Simulation summary

| Crystal | Symmetry | System | Theory | Remark | Result |
|---|---|---|---|---|---|
| one Au atom on free-standing pristine monolayer h-BN, at 4% biaxial tension | - | - | HSE06+rVV10 on r²SCAN+rVV10 geometries | the same calculation in r2SCAN+rVV10 missed its lab check | adsorption energy at the most stable site, relative to the isolated atom (positive = bound) 0.39 eV; E_TS − E_free atom for penetration through the sheet 6.79 eV |
| one Ag atom on free-standing graphene with a divacancy whose 4 rim atoms are replaced by N and O in turn | - | - | rev-vdW-DF2 on r²SCAN+rVV10 geometries | the same calculation in r2SCAN+rVV10 missed its lab check | adsorption energy at the most stable site, relative to the isolated atom (positive = bound) 1.03 eV; E_TS − E_free atom for penetration through the sheet 0.22 eV; energy at the most stable site relative to an adatom on the pristine sheet -0.86 eV; energy relative to an adatom on the pristine sheet at the transition state for passing through 0.38 eV |
| single Ag adatom on suspended single-layer 1H-MoS₂ in which one vertical S pair is replaced by O | - | - | rev-vdW-DF2 on r²SCAN+rVV10 geometries | the same calculation in r2SCAN+rVV10 missed its lab check | adsorption energy at the most stable site, relative to the isolated atom (positive = bound) 0.70 eV; E_TS − E_free atom for penetration through the sheet 5.27 eV; energy at the most stable site relative to an adatom on the pristine sheet 0.02 eV; energy relative to an adatom on the pristine sheet at the transition state for passing through 5.98 eV |
| isolated Cu atom on defective free-standing ML 1T-TiS₂ (one V_S, upper S sublayer) | - | - | rev-vdW-DF2 on r²SCAN+rVV10 geometries | the same calculation in r2SCAN+rVV10 missed its lab check | adsorption energy at the most stable site, relative to the isolated atom (positive = bound) 2.89 eV; E_TS − E_free atom for penetration through the sheet -1.77 eV; energy at the most stable site relative to an adatom on the pristine sheet 0.22 eV; energy relative to an adatom on the pristine sheet at the transition state for passing through 1.33 eV |
| isolated Na atom on suspended defect-free single-layer 2H-MoS₂, strained 2% biaxially in tension | - | - | HSE06+rVV10 on r²SCAN+rVV10 geometries | the same calculation in r2SCAN+rVV10 missed its lab check | adsorption energy at the most stable site, relative to the isolated atom (positive = bound) 1.83 eV; E_TS − E_free atom for penetration through the sheet 4.71 eV |
| one silver atom on an unsupported, defect-free monolayer of 1T-HfSe₂ | - | - | RPBE on r²SCAN+rVV10 geometries | the same calculation in r2SCAN+rVV10 missed its lab check | adsorption energy at the most stable site, relative to the isolated atom (positive = bound) 0.74 eV |
| isolated Cr atom on defective free-standing ML 1T-HfSe₂ (one V_Se, upper Se sublayer) | - | - | RPBE on r²SCAN+rVV10 geometries | the same calculation in r2SCAN+rVV10 missed its lab check | adsorption energy at the most stable site, relative to the isolated atom (positive = bound) 1.89 eV; energy at the most stable site relative to an adatom on the pristine sheet 0.00 eV |
| lone Au atom on a free-standing graphene sheet with a 555777-type double vacancy | - | - | HSE06+rVV10 on r²SCAN+rVV10 geometries | the same calculation in r2SCAN+rVV10 missed its lab check | adsorption energy at the most stable site, relative to the isolated atom (positive = bound) 1.27 eV; E_TS − E_free atom for penetration through the sheet 3.83 eV; energy at the most stable site relative to an adatom on the pristine sheet -0.96 eV; energy relative to an adatom on the pristine sheet at the transition state for passing through 4.14 eV |
| isolated Ag atom on substrate-free 1H-TaS₂ single layer with a through-thickness S divacancy, one S atom missing from each face at the same lateral site | - | - | RPBE on rev-vdW-DF2 geometries | the same calculation in r2SCAN+rVV10 missed its lab check | adsorption energy at the most stable site, relative to the isolated atom (positive = bound) 2.15 eV; E_TS − E_free atom for penetration through the sheet -0.03 eV; energy at the most stable site relative to an adatom on the pristine sheet -0.80 eV; energy relative to an adatom on the pristine sheet at the transition state for passing through 1.32 eV |
| one Bi atom on free-standing monolayer h-BN with a four-atom hole (one N and its three neighbours) whose 6 rim atoms each carry one H | - | - | r²SCAN+rVV10 | this method missed its lab check | adsorption energy at the most stable site, relative to the isolated atom (positive = bound) 0.24 eV; E_TS − E_free atom for penetration through the sheet 2.49 eV; formation energy at the most stable site, referenced to bulk Bi 2.30 eV; energy at the through-sheet saddle point with respect to bulk bismuth 5.04 eV; energy at the most stable site relative to an adatom on the pristine sheet -0.07 eV; energy relative to an adatom on the pristine sheet at the transition state for passing through 2.67 eV |
| Cu | Fm3̄m | W_Cu–Cl_Cu defect pair, 108-site supercell, 4.55 Å apart, on lattice sites 4.37 Å apart, sharing 2 host neighbours | r²SCAN | this method missed its lab check on indium's pairs in Cu and Ag | binding energy (positive for attraction) 0.099 eV |
| one Mo atom on free-standing monolayer h-BN with a divacancy | - | - | rev-vdW-DF2 on r²SCAN+rVV10 geometries | the same calculation in r2SCAN+rVV10 missed its lab check | adsorption energy at the most stable site, relative to the isolated atom (positive = bound) 8.00 eV; E_TS − E_free atom for penetration through the sheet -6.57 eV; energy at the most stable site relative to an adatom on the pristine sheet -7.74 eV; energy relative to an adatom on the pristine sheet at the transition state for passing through -6.31 eV |